| Compound | System | Theory | Remark | Result |
|---|---|---|---|---|
| dissociation SiH4* → SiH3* + H* on the mixed Ru/Si-terminated RuSi(110) surface (CsCl structure) precovered with 2.1 tmm per nm² | 0.97 nm² cell, tmm: trimethylenemethane | harmonic transition-state theory on RPBE//rev-vdW-DF2 | it may split as it lands | log10 of the forward rate constant in s⁻¹ at 200 °C 10.0; log10 of the forward rate constant in s⁻¹ at 300 °C 10.6; log10 of the forward rate constant in s⁻¹ at 400 °C 11.0 |
| the reaction N2H4* → NH2NH* + H* on Rh(111) precovered with 11.9 F per nm² | 1.01 nm² cell | harmonic transition-state theory on r2SCAN+rVV10//rev-vdW-DF2 | the same calculation in rev-vdW-DF2 missed its lab check on clean surfaces' barriers; a lower path, on which other bonds change too, may exist; the slab's lower magnetic state isn't used | log10 of the forward rate constant in s⁻¹ at 200 °C -10.4; log10 of the forward rate constant in s⁻¹ at 300 °C -6.1; log10 of the forward rate constant in s⁻¹ at 400 °C -3.2; log10 of the reverse reaction rate per site in s⁻¹ at unit coverages and 300 °C 2.6 |
| reaction Ru(dmpd)2* → Ru(CH3C(CH)CHC(CH2)CH3)(dmpd)* + H* on Ru(0001) | dmpd: 2,4-dimethylpentadienyl | harmonic transition-state theory on rev-vdW-DF2 | this method missed its lab check on barriers | log10 of the forward rate constant in s⁻¹ at 200 °C 12.1; log10 of the forward rate constant in s⁻¹ at 300 °C 12.3; log10 of the forward rate constant in s⁻¹ at 400 °C 12.5; log10 of the reverse reaction rate per site in s⁻¹ at unit coverages and 300 °C -15.1 |
| reaction Al(N(CH3)2)3* → Al(N(CH3)2)2* + N(CH3)2* on Al/Ni-terminated NiAl(110) precovered with 1.2 iPr-amd per nm² | 1.64 nm² cell, iPr-amd: N,N'-diisopropylacetamidinate | harmonic transition-state theory on optB88-vdW//rev-vdW-DF2 | the same calculation in rev-vdW-DF2 missed its lab check on clean surfaces' barriers; may be too fast, as any rise to the separated fragments isn't counted | log10 of the forward rate constant in s⁻¹ at 200 °C 4.6; log10 of the forward rate constant in s⁻¹ at 300 °C 6.1; log10 of the forward rate constant in s⁻¹ at 400 °C 7.2 |
| CFO(ads) → CO(ads) + F(ads) on the Ir(100) surface | - | harmonic transition-state theory on rev-vdW-DF2 | this method missed its lab check on barriers | log10 of the forward rate constant in s⁻¹ at 200 °C 9.0; log10 of the forward rate constant in s⁻¹ at 300 °C 9.7; log10 of the forward rate constant in s⁻¹ at 400 °C 10.3; log10 of the reverse reaction rate per site in s⁻¹ at unit coverages and 300 °C 2.1 |
| CHCHCHCHCHC(a) → CCHCHCHCHC(a) + H(a) on RuAl(110)-Al/Ru | - | harmonic transition-state theory on RPBE//rev-vdW-DF2 | - | log10 of the forward rate constant in s⁻¹ at 200 °C 10.1; log10 of the forward rate constant in s⁻¹ at 300 °C 10.7; log10 of the forward rate constant in s⁻¹ at 400 °C 11.2; log10 of the reverse reaction rate per site in s⁻¹ at unit coverages and 300 °C 7.0 |
| reaction Ti(CH3)2Cp2* → Ti(CH3)2(Cp)* + (Cp)* on Si-terminated C54-TiSi2(111) precovered with 5.5 I per nm² | slab area 1.82 × 10⁻¹⁴ cm² per cell | harmonic transition-state theory on r2SCAN+rVV10//rev-vdW-DF2 | the same calculation in rev-vdW-DF2 missed its lab check on clean surfaces' barriers; the surface itself rearranges; DFT didn't follow the whole path; may be too fast, as any rise to the separated fragments isn't counted | log10 of the forward rate constant in s⁻¹ at 200 °C -1.9; log10 of the forward rate constant in s⁻¹ at 300 °C 0.6; log10 of the forward rate constant in s⁻¹ at 400 °C 2.3 |
| CH3CH(CH3)OH(ad) → CH3CH(CH3)O(ad) + H(ad) on Cp/Mo(110) (Cp precoverage 2.3 × 10¹⁴ cm⁻²) | slab area 1.75 × 10⁻¹⁴ cm² per cell | harmonic transition-state theory on optB88-vdW//rev-vdW-DF2 | the same calculation in rev-vdW-DF2 missed its lab check on clean surfaces' barriers; may be too fast, as any rise to the separated fragments isn't counted | log10 of the forward rate constant in s⁻¹ at 200 °C 12.0; log10 of the forward rate constant in s⁻¹ at 300 °C 12.1; log10 of the forward rate constant in s⁻¹ at 400 °C 12.3 |
| splitting of adsorbed SiHI3 into adsorbed SiI3 and one hydrogen adatom on the silicon-terminated (210) face of HfSi (axis lengths b < c < a) | - | harmonic transition-state theory on rev-vdW-DF2 | this method missed its lab check on barriers; an adsorbate has partly split; it probably has a faster way to split; only an estimate, as no saddle converged; further bonds break past the saddle | log10 of the forward rate constant in s⁻¹ at 200 °C 4.2; log10 of the forward rate constant in s⁻¹ at 300 °C 5.7; log10 of the forward rate constant in s⁻¹ at 400 °C 6.8; log10 of the reverse reaction rate per site in s⁻¹ at unit coverages and 300 °C 1.6 |
| the reaction Al(CH3)3* → Al(CH3)2* + CH3* on Al/Sc-terminated Al3Sc(111) precovered with 5.2 I per nm² | 1.16 nm² cell | harmonic transition-state theory on optB88-vdW//rev-vdW-DF2 | the same calculation in rev-vdW-DF2 missed its lab check on clean surfaces' barriers; the layer rearranges into a higher form than its reference, and a lower one may exist | log10 of the forward rate constant in s⁻¹ at 200 °C 4.7; log10 of the forward rate constant in s⁻¹ at 300 °C 5.7; log10 of the forward rate constant in s⁻¹ at 400 °C 6.5; log10 of the reverse reaction rate per site in s⁻¹ at unit coverages and 300 °C 6.3; log10 of the reactive sticking probability at 300 °C, assuming no blocking by the layer -6.2 |
| the reaction SiH3Cl* → SiH3* + Cl* on Si-terminated tetragonal WSi2(112) precovered with 4.0 N(CH3)2 per nm² | 1.24 nm² cell | harmonic transition-state theory on rev-vdW-DF2 | this method missed its lab check on clean surfaces' barriers; the barrier may be too high, as the path starts above the reactants' lowest state | log10 of the forward rate constant in s⁻¹ at 200 °C -3.7; log10 of the forward rate constant in s⁻¹ at 300 °C -1.1; log10 of the forward rate constant in s⁻¹ at 400 °C 0.7; log10 of the reverse reaction rate per site in s⁻¹ at unit coverages and 300 °C -6.8; log10 of the reactive sticking probability at 300 °C, assuming no blocking by the layer -14.0 |
| reaction AlH(N(CH3)2)* → Al(N(CH3)2)* + H* on Al-terminated D023-ZrAl3(110) | - | harmonic transition-state theory on rev-vdW-DF2 | this method missed its lab check on barriers | log10 of the forward rate constant in s⁻¹ at 200 °C 6.5; log10 of the forward rate constant in s⁻¹ at 300 °C 7.7; log10 of the forward rate constant in s⁻¹ at 400 °C 8.5; log10 of the reverse reaction rate per site in s⁻¹ at unit coverages and 300 °C 10.7 |
| adsorbed Al(CH3)3Cl → adsorbed Al(CH3)3 + adsorbed Cl on η2-CuAl(001) with Al/Cu termination, lattice axes labelled so that b < c < a | - | harmonic transition-state theory on optB88-vdW//rev-vdW-DF2 | the same calculation in rev-vdW-DF2 missed its lab check on barriers; the saddle has no imaginary mode on a rigid slab; an earlier saddle may be higher | log10 of the forward rate constant in s⁻¹ at 200 °C 9.5; log10 of the forward rate constant in s⁻¹ at 300 °C 9.9; log10 of the forward rate constant in s⁻¹ at 400 °C 10.1; log10 of the reverse reaction rate per site in s⁻¹ at unit coverages and 300 °C 8.2 |
| reaction Hf(NH2)(Cp)* → Hf(NH2)* + (Cp)* on Hf/N-terminated HfN(100) | - | harmonic transition-state theory on RPBE//rev-vdW-DF2 | the saddle has no imaginary mode on a rigid slab; close to its periodic image, so may depend on the cell's size; DFT didn't follow the whole path | log10 of the forward rate constant in s⁻¹ at 200 °C -7.6; log10 of the forward rate constant in s⁻¹ at 300 °C -4.0; log10 of the forward rate constant in s⁻¹ at 400 °C -1.5; log10 of the reverse reaction rate per site in s⁻¹ at unit coverages and 300 °C 8.1 |
| reaction Al(iPr-amd)I* → AlI* + iPr-amd* on Al/Cu-terminated θ-CuAl2(101) | iPr-amd: N,N'-diisopropylacetamidinate | harmonic transition-state theory on rev-vdW-DF2 | this method missed its lab check on barriers | log10 of the forward rate constant in s⁻¹ at 200 °C -0.6; log10 of the forward rate constant in s⁻¹ at 300 °C 1.6; log10 of the forward rate constant in s⁻¹ at 400 °C 3.2; log10 of the reverse reaction rate per site in s⁻¹ at unit coverages and 300 °C 4.1 |
| elementary step Mo(CO)3* → Mo(CO)2* + CO* over Mo/Si-terminated MoSi2(110) (tetragonal phase) | - | harmonic transition-state theory on optB88-vdW//rev-vdW-DF2 | the same calculation in rev-vdW-DF2 missed its lab check on barriers; no saddle, and the path may rise further | log10 of the forward rate constant in s⁻¹ at 200 °C 8.0; log10 of the forward rate constant in s⁻¹ at 300 °C 9.1; log10 of the forward rate constant in s⁻¹ at 400 °C 9.8; log10 of the reverse reaction rate per site in s⁻¹ at unit coverages and 300 °C 3.8 |
| MoCl5* + Si* → MoCl4* + SiCl* at the Si-terminated (110) facet of Mo3Si with 8.9 Si per nm² already preadsorbed | slab area 1.35 × 10⁻¹⁴ cm² per cell | harmonic transition-state theory on r2SCAN+rVV10//rev-vdW-DF2 | the same calculation in rev-vdW-DF2 missed its lab check on clean surfaces' barriers; it may split as it lands; may be too fast, as any rise to the separated fragments isn't counted | log10 of the site-normalized forward rate constant in s⁻¹ at unit coverages, 200 °C 3.4; log10 of the site-normalized forward rate constant in s⁻¹ at unit coverages, 300 °C 5.1; log10 of the site-normalized forward rate constant in s⁻¹ at unit coverages, 400 °C 6.3 |
| AlI3* → AlI2* + I* on Cl-precovered Al/Ir-terminated IrAl(110) (7.8 Cl/nm²) | slab area 1.02 × 10⁻¹⁴ cm² per cell | harmonic transition-state theory on rev-vdW-DF2 | this method missed its lab check on clean surfaces' barriers; the layer rearranges into a higher form than its reference, and a lower one may exist; the barrier may be too high, as the path starts above the reactants' lowest state; the saddle is mainly another motion than the bond's breaking; may be too fast, as any rise to the separated fragments isn't counted | log10 of the forward rate constant in s⁻¹ at 200 °C 7.5; log10 of the forward rate constant in s⁻¹ at 300 °C 8.4; log10 of the forward rate constant in s⁻¹ at 400 °C 9.0 |
| reaction Mo(HN(CH3)2)(N(CH3)2)3N* → Mo(N(CH3)2)3N* + HN(CH3)2* on Mo/N-terminated β-Mo2N(001) | - | harmonic transition-state theory on optB88-vdW//rev-vdW-DF2 | the same calculation in rev-vdW-DF2 missed its lab check on barriers; only an estimate, as no saddle converged | log10 of the forward rate constant in s⁻¹ at 200 °C 5.2; log10 of the forward rate constant in s⁻¹ at 300 °C 6.8; log10 of the forward rate constant in s⁻¹ at 400 °C 8.0; log10 of the reverse reaction rate per site in s⁻¹ at unit coverages and 300 °C -9.7 |
| the reaction SiBr2CH3* → SiBrCH3* + Br* on Si-terminated ZrSi2(021) (axes c < a < b) | - | harmonic transition-state theory on RPBE//rev-vdW-DF2 | the saddle has no imaginary mode on a rigid slab; further bonds break past the saddle | log10 of the forward rate constant in s⁻¹ at 200 °C 8.7; log10 of the forward rate constant in s⁻¹ at 300 °C 9.4; log10 of the forward rate constant in s⁻¹ at 400 °C 9.9; log10 of the reverse reaction rate per site in s⁻¹ at unit coverages and 300 °C 3.3 |
| SiHCl3* → SiHCl2* + Cl* on Co/Si-terminated CoSi(100) with 2.6 acac per nm² | 1.56 nm² cell, acac: acetylacetonate | harmonic transition-state theory on r2SCAN+rVV10//rev-vdW-DF2 | the same calculation in rev-vdW-DF2 missed its lab check on clean surfaces' barriers; a lower path may have been missed; DFT didn't follow the whole path; the slab's lower magnetic state isn't used | log10 of the forward rate constant in s⁻¹ at 200 °C -2.0; log10 of the forward rate constant in s⁻¹ at 300 °C 0.3; log10 of the forward rate constant in s⁻¹ at 400 °C 1.9; log10 of the reverse reaction rate per site in s⁻¹ at unit coverages and 300 °C -5.8; log10 of the reactive sticking probability at 300 °C, assuming no blocking by the layer -11.3 |
| AlCl2* + NiCl2* → AlCl3* + NiCl* step on the (10-11) surface of Ni2Al3 with Al termination | - | harmonic transition-state theory on optB88-vdW//rev-vdW-DF2 | the same calculation in rev-vdW-DF2 missed its lab check on barriers; the path may rise further; only an estimate, as no saddle converged | log10 of the site-normalized forward rate constant in s⁻¹ at unit coverages, 200 °C 6.8; log10 of the site-normalized forward rate constant in s⁻¹ at unit coverages, 300 °C 7.8; log10 of the site-normalized forward rate constant in s⁻¹ at unit coverages, 400 °C 8.4; log10 of the reverse reaction rate per site in s⁻¹ at unit coverages and 300 °C 5.1 |
| surface reaction SiH3N(CH3)2(a) → N(CH3)2(a) + SiH3(a) on Si-terminated NbSi2(10-12) with I preadsorbed at 5.2 atoms nm⁻² | slab area 1.53 × 10⁻¹⁴ cm² per cell | harmonic transition-state theory on optB88-vdW//rev-vdW-DF2 | the same calculation in rev-vdW-DF2 missed its lab check on clean surfaces' barriers; an adsorbed state may be short-lived; the layer rearranges into a higher form than its reference, and a lower one may exist; may be too fast, as any rise to the separated fragments isn't counted; further bonds break past the saddle | log10 of the forward rate constant in s⁻¹ at 200 °C -4.1; log10 of the forward rate constant in s⁻¹ at 300 °C -1.4; log10 of the forward rate constant in s⁻¹ at 400 °C 0.6 |
| reaction SiH3CH3* → CH3* + SiH3* on Si-terminated CoSi2(111) precovered with 4.0 (Cp) per nm² | slab area 1.49 × 10⁻¹⁴ cm² per cell | harmonic transition-state theory on RPBE//rev-vdW-DF2 | the layer has a lower arrangement that the search missed; the barrier may be too high, as the path starts above the reactants' lowest state; a structure isn't fully relaxed; the barrier may be too low, as DFT didn't follow the whole path; the reactant is unbound in this method, so this means little | log10 of the forward rate constant in s⁻¹ at 200 °C -18.4; log10 of the forward rate constant in s⁻¹ at 300 °C -12.8; log10 of the forward rate constant in s⁻¹ at 400 °C -8.9 |